Computed values

Crystal, Space group, Functional, Perceptual lightness L*, a* (CIELAB colour), Yellowness (b*), C*_ab
Sr₂Pt₃GaAl₄, "P-4m2, No. 115", DFT (r2SCAN), 87, -2, 7, 7
YPd₆Si₄, "P-6m2, No. 187", DFT (r2SCAN), 73, 1, -4, 4
cubic LaMnO₃, -, r2SCAN+U, 43, 17, 22, 28
VWIr₂, "Cmmm, No. 65", DFT (r2SCAN), 81, -2, -1, 3